Within PBE0-D3(BJ), gaseous SiH3(hfac) (hfac: hexafluoroacetylacetonato) is found to have a Si-H bond distance, center to ligand of 1.476 Å, a min. d(Si-O) (central atom–ligand) of 1.696 Å, a d_max(Si-O), center to ligand of 2.670 Å, a q_IAO of the central Si of 0.90 e and a Bader charge of the central Si atom of 2.86 e.
Within B3LYP-D4/C-PCM, the first transition state in the aqueous oxidation of the Si-H bond of Si(NH2)3-H (a cluster model of hydrogen-rich nitride or polysilazane) by peracetic acid (3 further explicit waters, etchant at 1 mol/L, multistep oxidation; at this point: Si-O forms) (remark: the vibrations don't confirm a saddle) is found to have a Si(central)–H(leaving) bond length of 1.483 Å, a Si-O distance (forming bond) of 2.071 Å and an angle of the bond being formed to the leaving-group bond of 74 degrees.
the first transition state in the aqueous oxidation of the Si-H bond of Si(SiH3)(SnH3)(OH)-H (a cluster model of SiGeSn) by HO2⁻ (3 further explicit waters, etchant at 1 mol/L, multistep oxidation; at this point: Si-O forms) was studied in B3LYP-D4/C-PCM, where its Si(central)–H(leaving) bond length equals 1.510 Å, its abs(ν_imag) equals 103 cm^-1, its Si-O distance (forming bond) equals 2.411 Å and its angle of the bond being formed to the leaving-group bond equals 175 degrees.
Within ωB97X-D3(BJ), the transition state of the gas-phase oxidative addition Ir(acac)(CO)2 + SiH2Cl2 → IrH(SiHCl2)(acac)(CO)2 (singlet path; acac: acetylacetonate) is found to have a breaking silicon–hydrogen bond distance of 1.56 Å, a Si-H Mayer bond order (breaking bond) of 0.74, an Ir-Si distance (forming bond) of 2.53 Å, a Mayer bond order of the forming Ir-Si bond of 0.48, an Ir-H distance (forming bond) of 1.93 Å and a Mayer bond order of the forming Ir-H bond of 0.19.
Within ωB97X-D3(BJ), the gas-phase oxidative addition RhCp(CO) + SiH2Cl2 → RhH(SiHCl2)Cp(CO) is found to have a distance in the product between the formerly bonded Si and H atoms of 2.35 Å, a residual Si···H Mayer bond order in the product after cleavage of that bond of 0.12, a d(Rh–Si) of the new bond in the product of 2.27 Å, a MBO(Rh–Si) for the new bond in the product of 0.92, a d(Rh–H) of the new bond in the product of 1.56 Å and a MBO(Rh–H) for the new bond in the product of 0.79.
Within B3LYP-D4/C-PCM, the second intermediate in the aqueous cleavage of the Si-H bond of SiH(SiH3)2-H (a cluster model of silicon) by OH⁻ with N(CH3)4⁺ (3 further explicit waters, etchant at 1 mol/L, its parts already together, associative path; at this point: with the bond broken and a new group on the center) is found to have a Si(central)–H(leaving) bond length of 3.503 Å, a Si-O bond length (entering group) of 1.651 Å and a bond angle between the newly attached and departing groups of 34 degrees.
the transition state in the aqueous cleavage of the Si-H bond of SiH(SiH3)2-H (a cluster model of silicon) by water (1 further explicit water, in pure water, direct path with no adduct; at this point: Si-O forms, Si-H breaks and 2 H transfers) was studied in B3LYP-D4/C-PCM, where its Si(central)–H(leaving) bond length equals 1.718 Å, its abs(ν_imag) equals 591 cm^-1, its Si-O distance (forming bond) equals 1.753 Å and its angle of the bond being formed to the leaving-group bond equals 83 degrees.
the second transition state in the aqueous cleavage of the Si-H bond of Si(GeH3)2(OH)-H (a cluster model of SiGe) by HF (3 further explicit waters, etchant at 1 mol/L, associative path; at this point: Si-H breaks and H transfer) was studied in B3LYP-D4/C-PCM, where its Si(central)–H(leaving) bond length equals 1.762 Å and its abs(ν_imag) equals 986 cm^-1.
Within B3LYP-D4/C-PCM, the intermediate in the aqueous cleavage of the Si-H bond of Si(SiH3)(CH3)(OH)-H (a cluster model of silicon with carbon) by water (3 further explicit waters, in pure water, associative path; at this point: adduct) is found to have a Si(central)–H(leaving) bond length of 1.567 Å.
Within B3LYP-D4/C-PCM, Si(SiH3)3-H(aq) (initial state, bond at the dash not yet attacked) is found to have a Si(central)–H(leaving) bond length of 1.491 Å.
the intermediate in the aqueous cleavage of the Si-H bond of SiH(SiH3)2-H (a cluster model of silicon) by HO2⁻ (keeping its O-O bond) (3 further explicit waters, etchant at 1 mol/L, associative path; at this point: adduct) was studied in B3LYP-D4/C-PCM, where its Si(central)–H(leaving) bond length equals 1.499 Å, its Si-O bond length (entering group) equals 1.984 Å and its bond angle between the newly attached and departing groups equals 86 degrees.
the ligand-exchange pathway from SiCl4 + SiH(CH3)3 to SiHCl3 + SiCl(CH3)3 in the gas phase was studied in ωB97X-D3(BJ), where its length of the new silicon–hydrogen bond in the first reaction product equals 1.47 Å, its Mayer bond order of the new Si-H bond in the first product equals 0.94, its Hirshfeld charge of Si in the first product equals 0.35 e, its new Si–Cl bond length in the second product equals 2.08 Å, its Mayer bond order of the new Si-Cl bond in the second product equals 1.09 and its Hirshfeld (stockholder) charge on the second product's Si atom equals 0.39 e.
the gas-phase oxidative-addition pathway from RhCl(CO) + SiH2Cl2 to RhH(SiHCl2)Cl(CO) was studied in ωB97X-D3(BJ), where its distance in the product between the formerly bonded Si and H atoms equals 2.54 Å, its residual Si···H Mayer bond order in the product after cleavage of that bond equals 0.06, its d(Rh–Si) of the new bond in the product equals 2.24 Å, its MBO(Rh–Si) for the new bond in the product equals 1.05, its d(Rh–H) of the new bond in the product equals 1.51 Å and its MBO(Rh–H) for the new bond in the product equals 0.92.
the gas-phase oxidative addition MoCp(CO)(NO) + SiH4 → MoH(SiH3)Cp(CO)(NO) was studied in ωB97X-D3(BJ) (remark: the bond is only partly broken in the product), where its distance in the product between the formerly bonded Si and H atoms equals 1.90 Å, its residual Si···H Mayer bond order in the product after cleavage of that bond equals 0.29, its d(Mo–Si) of the new bond in the product equals 2.49 Å, its MBO(Mo–Si) for the new bond in the product equals 0.77, its d(Mo–H) of the new bond in the product equals 1.73 Å and its MBO(Mo–H) for the new bond in the product equals 0.61.
Within B3LYP-D4/C-PCM, the intermediate in the aqueous cleavage of the Si-H bond of Si(SiH3)(NH2)(OH)-H (a cluster model of silicon with nitrogen) by HF (3 further explicit waters, etchant at 1 mol/L, associative path; at this point: adduct) is found to have a Si(central)–H(leaving) bond length of 1.514 Å, a Si-F bond length (entering group) of 1.705 Å and a bond angle between the newly attached and departing groups of 95 degrees.
Within B3LYP-D4/C-PCM, the second transition state in the aqueous oxidation of the Si-H bond of SiH(GeH3)F-H (a cluster model of SiGe) by peracetic acid (3 further explicit waters, etchant at 1 mol/L, multistep oxidation; at this point: H-O forms, Si-H breaks, O-O breaks and H transfer) is found to have a Si(central)–H(leaving) bond length of 1.580 Å and an abs(ν_imag) of 546 cm^-1.
the third intermediate in the aqueous oxidation of the Si-H bond of Si(OH)F2-H by peracetic acid (3 further explicit waters, etchant at 1 mol/L, multistep oxidation; at this point: adduct) was studied in B3LYP-D4/C-PCM, where its Si(central)–H(leaving) bond length equals 1.482 Å.
Within ωB97X-D3(BJ), the reactant complex of the gas-phase insertion SiH(CH3)3 + SiH2 → CH3Si(CH3)2SiH3 (singlet) is found to have a distance between the Si and H atoms whose bond is broken in the reaction of 1.60 Å, a Mayer bond order (MBO) of the Si–H bond cleaved during the reaction of 0.51, a Si–Si distance (bond formed in the reaction) of 2.80 Å, a bond order (Mayer) of the Si-Si bond created by the reaction of 0.38, a r_Si–H (bond formed during the reaction) of 1.65 Å and a Mayer bond order for the silicon–hydrogen bond established in the course of the reaction of 0.43.
the first transition state in the aqueous oxidation of the Si-H bond of SiH(GeH3)F-H (a cluster model of SiGe) by H2O2 (3 further explicit waters, etchant at 1 mol/L, multistep oxidation; at this point: Si-O forms and H transfer) was studied in B3LYP-D4/C-PCM, where its Si(central)–H(leaving) bond length equals 1.488 Å, its abs(ν_imag) equals 379 cm^-1, its Si-O distance (forming bond) equals 1.987 Å and its angle of the bond being formed to the leaving-group bond equals 86 degrees.
Within ωB97X-D3(BJ), gaseous SiH(NiPr2)⁻ (doublet, anion of: (diisopropylamido)hydridosilicon) (remark: more diffuse functions might bind the anion more) is found to have a Si(center)–H(ligand) distance of 1.544 Å, a Si–N distance of 1.806 Å and a H-Si-N bond angle of 96 degrees.
Within ωB97X-D3(BJ), the transition state for gas-phase ligand exchange between AlH(CH3)2 and SiH2Cl2 to give Al(CH3)2Cl and SiH3Cl (on the singlet potential energy surface) is found to have a Si-H distance (forming bond) of 1.63 Å and a Mayer bond order of the forming Si-H bond of 0.55.
the SiHCl3 + HCl → SiCl4 + H2 TS (protolysis, gas phase) (on the singlet potential energy surface) was studied in ωB97X-D3(BJ), where its breaking silicon–hydrogen bond distance equals 1.66 Å, its Si-H Mayer bond order (breaking bond) equals 0.47, its breaking hydrogen–chlorine bond distance equals 1.64 Å, its H-Cl Mayer bond order (breaking bond) equals 0.32, its Si-Cl distance (forming bond) equals 2.42 Å and its Mayer bond order of the forming Si-Cl bond equals 0.68.
gaseous SiH3(StBu) (name: (tert-butanethiolato)silane) was studied in ωB97X-D3(BJ), where its Si(center)–H(ligand) distance equals 1.483 Å, its Si–S distance equals 2.119 Å, its minimum H-Si-H angle equals 108 degrees, its maximum H–Si–H valence angle equals 110 degrees, its θ_min(H–Si–S) equals 105 degrees and its ∠(H–Si–S)_max equals 113 degrees.
Within B3LYP-D4/C-PCM, the second intermediate in the aqueous cleavage of the Si-H bond of Si(OH)3-H by F⁻ (3 further explicit waters, etchant at 1 mol/L, associative path; at this point: with the bond broken and a new group on the center) is found to have a Si(central)–H(leaving) bond length of 3.454 Å, a Si-F bond length (entering group) of 1.619 Å and a bond angle between the newly attached and departing groups of 134 degrees.